VMoPt4 (No. 47)
functional: DFT (PBEsol)
heat of formation: -0.49 eV atom⁻¹

AlIn3P3Sb (No. 6), +2.4% [100] uniaxial strain
functional: r2SCAN meta-GGA
longest In bond length in the first coordination shell: 2.796 Å
average Poisson strain: -0.789 %

LiGdPtGe2 (I-4m2)
functional: r2SCAN meta-GGA
frequency of the lowest Γ-point optical mode (negative values denote imaginary frequencies): 83.69 cm-1

Mg2Cd2HgTe5 (Imm2), +1.6% biaxial strain in the (100) plane
functional: PBEsol+D3
calculated bandgap energy: 0.78 eV

BaTaBiO6 (No. 149)
functional: MS-PBEl
volume: 17.2 Å³/atom

Al4Se3S (Cm)
functional: r2SCAN+D3(BJ)
mh* (harmonic average over directions): 0.555 m_e

RbLiMgTe2 (I-4m2)
functional: DFT (PBEsol)
static relative permittivity: 10.0

TaNbN2 (Fmmm)
functional: r2SCAN meta-GGA
heat of formation: -0.79 eV atom⁻¹